Computed values

EAM (force field) run on rhombohedral Ti3Mg2 (space group #166), -0.8% (0001) biaxial strain (remark: without LO-TO splitting) finished: maximum zone-center phonon frequency (no LO-TO splitting) = 329 cm^-1
GGA-PBEsol run on tetragonal ordered GeSe0.5Te0.5 (space group #122) finished: min. optical phonon freq. at Γ (imag. as negative) = -77.19 cm^-1
PET-OMat-S (machine-learned potential) run on monoclinic Sc2MnRu2Sn (space group #12) finished: highest Γ-point phonon frequency of the simulation cell = 269.1 cm^-1, ΔH_mix relative to Sc2Ru3Sn (P-3m1) and Sc2Mn3Sn (P-3m1) = -46.84 meV/atom
HSE06+BSE run on monoclinic mercuric cyanamide (space group #14), uniaxial [001] strain of +2.4% finished: EB of the lowest-lying direct exciton = 0.557 eV, refractive index n at 589 nm with electron-hole interaction = 2.269
MACE-MPA-0 (machine-learned potential) run on rhombohedral ordered Mg0.5Cd0.25Zn0.25O (space group #160) finished: volume = 10.7 Å³/atom
EAM (force field) run on tetragonal FeNi3Al4 (space group #123), +2.4% (100) biaxial strain finished: min. optical phonon freq. at Γ (imag. as negative) = 80.00 cm^-1
r²SCAN run on monoclinic K2SnCl2I4 (space group #12) finished: calculated Eg^dir = 1.013 eV
HSE run on SrCoGa (space group P4/nmm) finished: volume = 23.3 Å³/atom
r²SCAN run on tetragonal MnFe2ZnN (space group #123) finished: volume = 11.4 Å³/atom
r²SCAN+D3(BJ) run on trigonal Hf2PtS5Se (space group #156) finished: calculated energy band gap = 0.83 eV
r²SCAN run on monoclinic ordered Cd0.5Hg0.25Zn0.25Te0.25Se0.5S0.25 (space group #6) finished: highest Γ-point phonon frequency of the simulation cell = 260.6 cm^-1, ΔH_mix relative to Cd2HgZnSe3S (Pmm2) and Cd2HgZnTe3S (Pmm2) = 8.681 meV/atom
GGA-PBEsol run on orthorhombic Ta6AgPd3 (space group #38) (remark: doubtful) finished: DOS within ~0.2 eV of EF = 0.629 states/eV per atom